First-principles data

Q: What does rev-vdW-DF2 give for InGaSe3 (R3m, #160)?
A: The volume per atom is 26 A^3/atom.

Task: estimate the TASK result for AlGaS2Te (Imm2, #44) (1 + 1 superlattice).
Answer: me* 0.46 mₑ

Task: estimate the DFT-PBEsol result for ZrSn (Cmcm, #63).
Answer: volume per atom 22 A^3/atom

Task: estimate the SOGGA result for Cu10InPb (Pmmm, #47) (remark: doubtful: it includes the strain energy of another functional's geometry).
Answer: enthalpy of formation 0.1 eV per atom